Relaxed structures from a DFT study of interstitial H at the Ga core of the Frank partial of vacancy type in GaAs (F-43m)

They can include metastable forms and reference structures, such as a clean host or a free molecule. Learned potentials proposed many of the starting structures, and made any amorphous part.

The defect in the dipole's cell (As308Ga308H, charge -3), relaxed in r2SCAN:
617
Lattice="21.3215 -21.2769 -1.8854 20.0624 21.2769 1.9412 0 0 16.0337" pbc="T T T"
As 23.98 -11.873 0.049
Ga 26.302 -11.031 0.029
As 26.302 -8.57 0.03
Ga 28.548 -7.583 0.006
As 33.085 -7.477 0.023
Ga 7.863 -6.633 0.045
As 28.496 -5.172 -0.003
Ga 24.028 -4.52 0.034
As 7.908 -4.169 0.037
Ga 30.562 -3.895 0.017
Ga 10.274 -3.61 -0.036
Ga 3.352 -2.961 0.029
As 24.166 -2.088 0.029
Ga 26.469 -1.229 -0.032
As 3.491 -0.477 0.042
As 37.7 -0.35 0.049
As 19.103 -18.341 0.089
Ga 21.492 -17.58 0.092
As 21.587 -15.116 0.071
Ga 23.95 -14.341 0.061
Ga 16.963 -14.08 0.076
As 17.015 -11.618 0.069
Ga 19.361 -10.936 0.063
Ga 12.432 -10.399 0.075
As 19.392 -8.487 0.061
As 12.448 -7.948 0.085
Ga 21.716 -7.743 0.051
Ga 14.816 -7.386 0.057
Ga 35.271 -6.262 0.053
As 21.724 -5.297 0.051
As 14.847 -4.957 0.058
Ga 17.192 -4.324 0.066
As 35.275 -3.735 0.052
Ga 37.628 -2.849 0.057
As 17.246 -1.906 0.091
Ga 19.565 -1.175 0.075
Ga 12.678 -0.601 0.089
Ga 14.943 2.115 0.212
Ga 29.963 -1.65 0.59
As 12.588 1.736 0.855
Ga 9.482 7.574 1.807
As 7.372 6.178 1.936
As 14.086 7.652 1.923
As 9.542 10.032 1.881
As 16.306 11.024 1.949
Ga 11.698 11.323 1.907
Ga 27.472 -14.292 2.032
As 27.485 -11.786 2.038
Ga 29.69 -10.607 2.016
As 29.76 -8.151 2.033
Ga 25.164 -7.755 2.04
Ga 31.916 -6.835 2.041
As 25.158 -5.303 2.042
Ga 27.425 -4.381 2.027
As 31.89 -4.38 2.04
As 4.493 -3.849 2.033
Ga 34.012 -2.968 2.048
As 27.716 -1.947 2.031
H 30.896 -1.592 2.03
Ga 23.042 -1.257 2.047
As 7.14 -0.685 2.046
As 34.041 -0.287 2.04
Ga 4.805 0.304 2.03
Ga 38.945 0.453 2.049
Ga 31.903 1.142 2.031
As 22.996 1.174 2.045
Ga 25.308 1.939 2.034
As 4.973 2.807 2.005
Ga 7.388 3.604 2.007
As 32.187 3.589 2.021
Ga 34.571 4.076 2.023
As 25.308 4.35 2.025
As 18.534 4.522 2.047
Ga 27.653 4.924 2.021
Ga 20.822 5.298 2.028
As 34.671 6.554 2.012
As 27.725 7.359 2.006
As 20.844 7.739 1.997
Ga 30.102 7.87 2.008
Ga 23.158 8.474 1.999
Ga 16.326 8.58 1.967
As 30.126 10.322 1.999
As 23.187 10.918 1.984
Ga 25.526 11.602 1.99
Ga 18.608 11.864 1.967
As 25.561 14.048 1.979
As 18.636 14.322 1.956
Ga 20.974 15.102 1.968
As 21.043 17.561 1.958
As 22.678 -18.41 2.098
Ga 17.937 -17.487 2.093
As 25.126 -15.155 2.066
As 18.068 -15.005 2.08
Ga 20.431 -14.274 2.077
As 20.489 -11.809 2.067
As 13.552 -11.324 2.07
Ga 22.828 -11.041 2.056
Ga 15.906 -10.707 2.073
As 22.853 -8.581 2.053
As 15.929 -8.259 2.073
As 8.957 -7.573 2.052
Ga 18.277 -7.614 2.066
Ga 11.306 -6.966 2.059
As 18.302 -5.179 2.069
As 11.323 -4.491 2.06
Ga 20.619 -4.447 2.058
Ga 13.73 -4.113 2.063
Ga 6.879 -3.179 2.054
As 20.718 -2.012 2.06
As 13.7 -1.721 2.068
Ga 16.075 -1.073 2.079
As 16.249 1.318 2.09
Ga 18.517 2.091 2.061
Ga 13.975 5.254 2.129
As 11.556 4.752 2.513
As 12.738 1.491 3.378
Ga 29.963 -1.648 3.468
As 10.854 6.881 3.683
Ga 12.899 8.275 3.913
As 12.896 10.708 3.927
As 15.148 14.249 3.945
As 17.498 17.599 3.948
As 19.96 20.874 3.946
Ga 26.291 -11.031 4.043
As 26.295 -8.568 4.048
As 12.449 -7.935 4.043
Ga 28.526 -7.551 4.034
As 35.275 -3.737 4.047
Ga 3.347 -2.964 4.029
Ga 19.564 -1.169 4.047
As 3.484 -0.481 4.003
Ga 1.152 0.393 3.995
Ga 35.349 0.519 4.023
As 30.567 0.603 4.024
Ga 21.863 2.012 4.049
Ga 15.026 2.116 4.024
As 8.556 2.606 4.041
As 35.617 3.058 4.031
Ga 3.754 3.643 3.99
As 21.915 4.448 4.038
Ga 24.224 5.182 4.044
Ga 17.42 5.343 4.048
As 31.21 6.963 4.025
Ga 33.578 7.495 4.021
As 24.271 7.615 4.004
As 17.432 7.778 3.992
Ga 26.61 8.272 3.99
Ga 19.727 8.582 4
As 26.641 10.706 3.988
As 19.745 11.031 3.978
Ga 29.015 11.249 3.999
Ga 15.131 11.769 3.955
Ga 22.07 11.791 3.985
As 22.115 14.246 3.975
Ga 24.467 14.961 3.984
Ga 17.462 15.129 3.958
Ga 19.865 18.397 3.956
As 19.106 -18.342 4.1
Ga 21.495 -17.585 4.103
As 21.587 -15.119 4.084
Ga 23.949 -14.345 4.073
Ga 16.948 -14.101 4.081
As 23.974 -11.876 4.062
As 17.008 -11.635 4.073
Ga 19.355 -10.944 4.071
Ga 12.436 -10.386 4.06
As 19.389 -8.493 4.068
Ga 21.715 -7.747 4.06
As 33.089 -7.489 4.055
Ga 14.814 -7.366 4.082
Ga 7.864 -6.648 4.061
Ga 35.273 -6.265 4.059
As 21.725 -5.301 4.06
As 28.484 -5.149 4.065
As 14.838 -4.932 4.09
Ga 24.029 -4.523 4.055
Ga 17.188 -4.321 4.073
As 7.902 -4.188 4.065
Ga 30.559 -3.887 4.059
Ga 37.628 -2.849 4.061
As 24.166 -2.091 4.062
As 17.247 -1.904 4.059
Ga 26.472 -1.236 4.103
Ga 12.687 -0.794 4.124
As 37.701 -0.35 4.051
Ga 8.231 0.1 4.147
As 26.401 1.146 4.054
As 19.561 1.262 4.089
As 28.742 4.125 4.05
As 15.159 4.509 4.093
Ga 31.128 4.511 4.051
Ga 10.269 -3.653 4.162
Ga 11.038 3.103 4.243
As 10.336 -1.243 4.803
Ga 28.603 1.834 4.817
Ga 9.562 7.342 5.798
As 9.603 9.89 5.837
As 7.354 6.144 5.902
Ga 11.697 11.303 5.936
Ga 27.506 -14.314 6.048
As 27.497 -11.802 6.037
Ga 29.725 -10.658 5.961
As 29.779 -8.18 6.008
Ga 31.901 -6.783 6.041
As 4.465 -3.859 6.04
Ga 22.978 -1.266 6.048
As 34.127 -0.331 6.044
Ga 4.665 0.326 6.025
Ga 31.94 0.886 6.041
As 4.954 2.812 5.995
As 32.157 3.429 6.035
Ga 7.381 3.599 6.017
Ga 34.527 4.033 6.034
As 25.342 4.334 6.033
Ga 27.67 5.06 6.03
Ga 20.804 5.288 6.042
As 34.652 6.52 6.025
As 13.996 7.53 5.951
As 27.708 7.459 6.017
As 20.854 7.731 6
Ga 30.102 7.895 6.022
Ga 16.245 8.517 5.989
Ga 23.165 8.476 6.004
As 30.13 10.344 6.011
As 23.187 10.917 5.99
As 16.284 10.981 5.967
Ga 25.53 11.583 5.997
Ga 18.588 11.843 5.978
As 25.562 14.033 5.991
As 18.625 14.307 5.966
Ga 20.965 15.094 5.974
As 21.037 17.556 5.963
As 22.69 -18.409 6.112
Ga 17.932 -17.49 6.1
As 25.143 -15.155 6.076
As 18.061 -15.009 6.088
Ga 20.423 -14.277 6.084
As 20.482 -11.813 6.076
As 13.536 -11.316 6.076
Ga 22.82 -11.045 6.066
Ga 15.898 -10.729 6.077
As 22.843 -8.587 6.065
As 15.925 -8.285 6.074
Ga 25.152 -7.76 6.055
As 8.971 -7.579 6.067
Ga 18.27 -7.626 6.073
Ga 11.355 -7.09 6.074
As 25.14 -5.314 6.067
As 18.29 -5.191 6.073
As 11.404 -4.667 6.079
Ga 20.605 -4.459 6.063
Ga 27.391 -4.37 6.092
As 31.89 -4.275 6.056
Ga 13.738 -4.009 6.096
Ga 6.833 -3.174 6.054
Ga 34.064 -2.958 6.053
As 20.66 -2.025 6.06
As 13.842 -1.568 6.132
Ga 16.189 -1.033 6.076
As 6.912 -0.659 6.079
Ga 38.952 0.451 6.058
As 22.943 1.165 6.052
As 16.049 1.369 6.126
Ga 25.228 1.9 6.053
Ga 18.381 2.107 6.076
As 18.504 4.533 6.071
Ga 13.884 5.08 6.082
As 27.663 -1.959 6.159
As 12.096 3.446 6.388
As 10.361 -1.187 7.34
Ga 28.594 1.812 7.289
As 10.711 6.894 7.854
Ga 12.825 8.221 7.944
As 12.89 10.671 7.944
Ga 26.3 -11.039 8.048
Ga 28.55 -7.61 8.033
Ga 10.275 -3.609 7.98
Ga 3.352 -2.961 8.046
Ga 29.514 -1.702 7.954
Ga 8.291 0.214 7.98
Ga 1.158 0.394 8.034
As 30.529 0.492 8.026
As 26.381 1.117 8.047
As 19.56 1.258 8.05
As 8.598 2.827 8.031
As 35.614 3.048 8.037
Ga 3.774 3.642 8.003
As 28.727 4.115 8.017
As 21.919 4.449 8.041
Ga 31.117 4.478 8.023
Ga 24.224 5.187 8.017
As 31.205 6.938 8.02
Ga 33.567 7.495 8.024
As 24.266 7.618 8.015
As 17.445 7.776 7.988
Ga 26.604 8.273 8.035
Ga 19.737 8.579 7.995
As 26.636 10.705 8.014
As 19.747 11.027 7.983
Ga 29.008 11.248 8.015
Ga 15.111 11.769 7.961
Ga 22.07 11.788 7.991
As 22.108 14.241 7.981
As 15.147 14.253 7.955
Ga 24.457 14.954 7.988
Ga 17.461 15.134 7.966
As 17.503 17.605 7.954
Ga 19.872 18.403 7.966
As 19.985 20.879 7.957
As 19.103 -18.342 8.105
Ga 21.491 -17.582 8.108
As 21.585 -15.118 8.087
Ga 23.948 -14.344 8.078
Ga 16.943 -14.105 8.092
As 23.977 -11.878 8.066
As 17 -11.639 8.085
Ga 19.348 -10.952 8.08
Ga 12.428 -10.404 8.092
As 26.299 -8.581 8.051
As 19.377 -8.503 8.078
As 12.444 -7.952 8.102
Ga 21.7 -7.758 8.07
As 33.078 -7.453 8.052
Ga 14.811 -7.39 8.073
Ga 7.863 -6.631 8.061
Ga 35.274 -6.257 8.071
As 21.697 -5.315 8.072
As 28.53 -5.209 8.053
As 14.842 -4.961 8.072
Ga 23.994 -4.539 8.068
Ga 17.185 -4.327 8.078
As 7.908 -4.167 8.054
Ga 30.566 -3.854 8.065
As 35.283 -3.732 8.065
Ga 37.635 -2.85 8.071
As 24.034 -2.108 8.083
As 17.227 -1.909 8.095
Ga 26.305 -1.282 8.066
Ga 19.539 -1.173 8.071
Ga 12.682 -0.602 8.104
As 3.491 -0.477 8.059
As 37.704 -0.352 8.065
Ga 35.353 0.515 8.059
Ga 21.858 2.013 8.055
Ga 10.667 4.406 8.124
As 15.105 4.518 8.12
Ga 17.379 5.344 8.082
Ga 14.944 2.114 8.226
As 12.59 1.735 8.87
Ga 9.483 7.572 9.822
As 14.089 7.647 9.944
As 9.545 10.031 9.893
Ga 11.693 11.338 9.934
Ga 27.473 -14.296 10.049
Ga 29.698 -10.621 10.033
As 29.776 -8.166 10.049
Ga 27.421 -4.364 10.043
As 27.725 -1.938 10.048
Ga 4.805 0.304 10.047
Ga 31.855 0.972 10.047
As 4.973 2.807 10.021
As 32.147 3.464 10.038
Ga 7.388 3.604 10.024
Ga 34.531 4.026 10.04
As 25.294 4.357 10.042
Ga 27.64 4.925 10.038
Ga 20.82 5.299 10.045
As 7.372 6.177 9.952
As 34.647 6.515 10.029
As 27.72 7.359 10.023
As 20.842 7.739 10.013
Ga 30.098 7.862 10.025
Ga 23.155 8.477 10.016
Ga 16.328 8.579 9.985
As 30.123 10.316 10.016
As 23.185 10.92 10.001
As 16.308 11.023 9.967
Ga 25.524 11.605 10.006
Ga 18.609 11.863 9.984
As 25.561 14.05 9.995
As 18.637 14.321 9.972
Ga 20.975 15.101 9.984
As 21.043 17.56 9.974
As 22.678 -18.411 10.115
Ga 17.934 -17.492 10.109
As 25.126 -15.157 10.082
As 18.063 -15.011 10.096
Ga 20.427 -14.279 10.093
As 20.484 -11.814 10.083
As 27.488 -11.791 10.055
As 13.544 -11.337 10.085
Ga 22.824 -11.046 10.072
Ga 15.897 -10.718 10.089
As 22.847 -8.588 10.07
As 15.918 -8.269 10.089
Ga 25.159 -7.758 10.056
As 8.956 -7.572 10.067
Ga 18.265 -7.625 10.082
Ga 11.305 -6.966 10.075
Ga 31.897 -6.776 10.058
As 25.157 -5.309 10.058
As 18.281 -5.189 10.085
As 11.322 -4.491 10.076
Ga 20.593 -4.457 10.075
As 31.902 -4.274 10.056
Ga 13.729 -4.114 10.079
As 4.493 -3.848 10.05
Ga 6.879 -3.178 10.071
Ga 34.053 -2.934 10.064
As 20.631 -2.019 10.077
As 13.7 -1.722 10.085
Ga 22.919 -1.246 10.064
Ga 16.073 -1.075 10.095
As 7.141 -0.684 10.063
As 34.063 -0.303 10.057
Ga 38.946 0.453 10.065
As 22.977 1.182 10.062
As 16.247 1.316 10.106
Ga 25.295 1.948 10.05
Ga 18.514 2.089 10.078
As 18.533 4.52 10.063
Ga 13.978 5.25 10.148
As 11.557 4.752 10.529
As 12.739 1.49 11.395
As 10.854 6.881 11.7
Ga 12.899 8.276 11.93
As 12.897 10.71 11.943
Ga 28.528 -7.58 12.04
As 28.517 -5.188 12.041
Ga 30.564 -3.852 12.043
Ga 3.348 -2.964 12.047
As 24.036 -2.109 12.041
Ga 26.31 -1.288 12.041
As 3.484 -0.481 12.02
Ga 1.152 0.392 12.013
Ga 15.028 2.112 12.042
As 35.614 3.05 12.049
Ga 3.754 3.641 12.007
As 31.205 6.935 12.033
Ga 33.569 7.48 12.034
As 24.268 7.619 12.021
As 17.434 7.776 12.01
Ga 26.606 8.275 12.005
Ga 19.728 8.581 12.019
As 26.639 10.708 12.004
As 19.746 11.03 11.995
Ga 29.013 11.251 12.013
Ga 15.133 11.77 11.971
Ga 22.07 11.791 12.003
As 22.115 14.246 11.992
As 15.151 14.25 11.962
Ga 24.467 14.962 12.001
Ga 17.465 15.129 11.974
As 17.501 17.599 11.965
Ga 19.867 18.397 11.973
As 19.961 20.873 11.962
As 19.105 -18.343 12.117
Ga 21.494 -17.586 12.12
As 21.586 -15.121 12.1
Ga 23.947 -14.348 12.089
Ga 16.946 -14.104 12.098
As 23.971 -11.881 12.078
As 17.004 -11.639 12.09
Ga 26.289 -11.039 12.058
Ga 19.351 -10.95 12.087
Ga 12.435 -10.388 12.074
As 26.292 -8.579 12.06
As 19.379 -8.501 12.084
As 12.447 -7.937 12.058
Ga 21.704 -7.758 12.074
As 33.082 -7.465 12.059
Ga 14.811 -7.368 12.099
Ga 7.864 -6.648 12.078
Ga 35.276 -6.26 12.075
As 21.701 -5.316 12.073
As 14.833 -4.935 12.109
Ga 23.998 -4.54 12.055
Ga 17.182 -4.324 12.093
As 7.903 -4.188 12.082
As 35.283 -3.734 12.067
Ga 37.635 -2.85 12.08
As 17.229 -1.905 12.088
Ga 29.515 -1.7 12.144
Ga 19.539 -1.167 12.084
Ga 12.691 -0.794 12.144
As 37.705 -0.352 12.069
As 30.53 0.492 12.069
Ga 35.353 0.515 12.054
As 26.38 1.111 12.051
As 19.554 1.264 12.11
Ga 21.855 2.016 12.068
As 8.556 2.605 12.058
As 28.728 4.108 12.058
As 15.161 4.505 12.111
As 21.91 4.451 12.058
Ga 31.116 4.475 12.05
Ga 24.218 5.188 12.062
Ga 17.422 5.341 12.067
Ga 10.27 -3.652 12.18
Ga 8.232 0.1 12.165
Ga 11.038 3.102 12.259
As 10.339 -1.242 12.822
Ga 28.593 1.81 12.802
Ga 9.563 7.34 13.816
As 7.354 6.143 13.919
As 9.607 9.888 13.858
Ga 11.691 11.318 13.942
Ga 29.726 -10.659 13.981
As 29.779 -8.181 14.025
Ga 27.393 -4.368 14.017
As 27.669 -1.956 13.952
Ga 4.665 0.326 14.042
Ga 25.228 1.9 14.044
As 4.954 2.812 14.012
As 32.156 3.429 14.042
Ga 7.381 3.598 14.034
Ga 34.527 4.031 14.05
As 25.342 4.334 14.044
Ga 27.67 5.06 14.04
As 34.65 6.518 14.041
As 13.997 7.527 13.964
As 27.708 7.458 14.027
As 20.854 7.731 14.02
Ga 30.102 7.894 14.026
Ga 16.246 8.516 14.006
Ga 23.166 8.476 14.024
As 30.13 10.343 14.021
As 23.187 10.917 14.009
As 16.285 10.981 13.983
Ga 25.53 11.583 14.015
Ga 18.589 11.843 13.996
As 25.563 14.034 14.008
As 18.626 14.307 13.983
Ga 20.966 15.094 13.992
As 21.037 17.556 13.981
As 22.689 -18.408 14.129
Ga 17.934 -17.486 14.116
As 25.143 -15.155 14.093
As 18.064 -15.005 14.105
Ga 20.426 -14.275 14.1
Ga 27.506 -14.314 14.065
As 20.484 -11.811 14.092
As 27.497 -11.802 14.053
As 13.541 -11.306 14.091
Ga 22.822 -11.044 14.082
Ga 15.903 -10.722 14.094
As 22.844 -8.586 14.078
As 15.928 -8.28 14.091
Ga 25.154 -7.759 14.063
As 8.972 -7.58 14.083
Ga 18.272 -7.622 14.09
Ga 11.355 -7.09 14.091
Ga 31.901 -6.783 14.057
As 25.141 -5.313 14.056
As 18.292 -5.189 14.093
As 11.405 -4.668 14.097
Ga 20.607 -4.457 14.082
As 31.89 -4.275 14.052
Ga 13.738 -4.01 14.116
As 4.465 -3.859 14.058
Ga 6.833 -3.175 14.072
Ga 34.064 -2.958 14.072
As 20.661 -2.023 14.09
Ga 22.979 -1.265 14.078
Ga 16.19 -1.034 14.109
As 6.912 -0.659 14.095
As 34.126 -0.331 14.068
Ga 38.952 0.451 14.078
Ga 31.94 0.886 14.055
As 22.943 1.165 14.068
As 16.049 1.368 14.148
Ga 18.381 2.106 14.099
As 18.505 4.533 14.092
Ga 13.884 5.078 14.097
Ga 20.805 5.288 14.064
As 13.842 -1.568 14.156
As 12.095 3.446 14.404
Ga 28.604 1.836 15.274
As 10.359 -1.188 15.359
As 10.71 6.894 15.873
As 12.889 10.671 15.947
Ga 8.29 0.214 15.997
As 26.402 1.153 16.045
As 8.597 2.827 16.049
Ga 3.774 3.642 16.02
As 28.742 4.131 16.025
Ga 31.128 4.513 16.023
Ga 24.23 5.181 16.035
As 31.21 6.964 16.028
Ga 33.574 7.507 16.038
As 24.269 7.614 16.033
As 17.445 7.777 16.006
Ga 12.824 8.221 15.952
Ga 19.737 8.579 16.014
As 26.637 10.702 16.03
As 19.747 11.028 16.001
Ga 29.009 11.247 16.03
Ga 15.11 11.77 15.976
Ga 22.07 11.788 16.01
As 22.108 14.241 15.999
As 15.147 14.254 15.97
Ga 24.457 14.953 16.005
Ga 17.461 15.135 15.982
As 17.502 17.605 15.975
Ga 19.872 18.403 15.985
As 19.984 20.879 15.975
Ga 1.157 0.394 16.051
Ga 35.348 0.518 16.09
As 30.567 0.603 16.071
As 19.568 1.257 16.071
Ga 21.868 2.01 16.074
As 35.616 3.056 16.055
Ga 10.666 4.405 16.142
As 21.923 4.446 16.061
As 15.104 4.519 16.137
Ga 17.378 5.345 16.1
Ga 26.608 8.27 16.051
